First-principles data

crystal  symmetry  method  result
HfSnSe3  P21/m  r2SCAN+rVV10 shifted to the HSE06 gap  refractive index (589 nm, 6° from c) 3.15; refractive index along the b axis at 589 nm 4.26; 589 nm index of refraction with vibration direction approximately normal to (100) 5.08
C6H5N2NaO6  C2  r2SCAN+rVV10 shifted to the HSE06 gap  refractive index (589 nm, 14° from c) 1.58; refractive index along the b axis at 589 nm 2.08; n(589 nm) at 18° from the a axis 2.57
Sr5Al2Si2N8  Pbcn  r2SCAN shifted to the HSE06 gap  refractive index along the a axis at 589 nm 2.20; refractive index along the b axis at 589 nm 2.25; nc(589 nm) 2.19
CaY2MoO6  P1  r2SCAN+U shifted to the HSE06 gap  589 nm refractive index along an indicatrix axis inclined at 63° to b 2.05; refractive index (589 nm, 13° from c) 2.16; n(589 nm) at 15° from the a axis 2.20
Y2MgTe4  C2/m  r2SCAN+rVV10 shifted to the HSE06 gap  n(589 nm) at 13° from the a axis 3.17; refractive index (589 nm, 15° from c) 3.37; refractive index along the b axis at 589 nm 3.41
NiMoF6  R-3  r2SCAN+U shifted to the HSE06 gap  refractive index for 589 nm light polarised normal to the c axis 1.68; nc(589 nm) 1.71
ordered Mg0.5Cd0.5S  P1  r2SCAN shifted to the HSE06 gap  refractive index (589 nm, 30° from c) 2.28; n(589 nm) at 17° from the a axis 2.29; 589 nm refractive index along an indicatrix axis inclined at 24° to b 2.32
Ba2SbI  R-3m  r2SCAN+rVV10 shifted to the HSE06 gap  refractive index for 589 nm light polarised normal to the c axis 2.84; nc(589 nm) 2.85
SrCo(PO4)2  P-1  r2SCAN+U shifted to the HSE06 gap  refractive index (589 nm, 51° from c) 1.39; refractive index (589 nm, 42° from c) 2.13; n(589 nm) at 32° from the a axis 1.89
cesium tetrafluorobromate (CsBrF4)  Immm  r2SCAN shifted to the HSE06 gap  refractive index along the a axis at 589 nm 1.44; refractive index along the b axis at 589 nm 1.77; nc(589 nm) 1.78
BaZnPF  P4/nmm  r2SCAN shifted to the HSE06 gap  refractive index for 589 nm light polarised normal to the c axis 2.91; nc(589 nm) 2.54
C12H10N2  Pc  r2SCAN+rVV10 shifted to the HSE06 gap  refractive index (589 nm, 55° from c) 1.65; refractive index along the b axis at 589 nm 1.86; n(589 nm) at 27° from the a axis 2.53